clean α-Al₂O₃(0001) slab, surface Al atom (bonded to 5 O; 1.4 Å below the adsorbate-free surface's top heavy atom) beside reacted Ta(NMe2)5 (split into C8H24N4Ta (on Al and O) and C2H6N (on Al)), adsorption density 0.73 nm⁻² | HSE06 ΔSCF on r2SCAN+rVV10 geometries (remark: its lab check passed, but had no case like this; other products may be lower) | ΔE_B(Al 2p3/2) relative to the substrate line -0.05 eV